formula  case  functional  remark  integrated IR absorption intensity per cell, polarised along the surface normal [km/mol]
(101) surface of α-cristobalite SiO2 with 4.9 Q³ silanols/nm²  band of the C-H stretch of CH bonded to two C and Hf (mixed with the O-H stretch of hydrogen-bonded OH bonded to Si; 11 modes per cell) at the reacting site after the step O-Hf(C5H5)2Cl* + H2O → O-Hf(C5H5)2(OH)* + HCl (earlier: HfCp2Cl2 binds at O-H and loses Cl as HCl), simulation cell of 1.6 nm²  rev-vdW-DF2  not checked against measurements; the product may have lower forms  240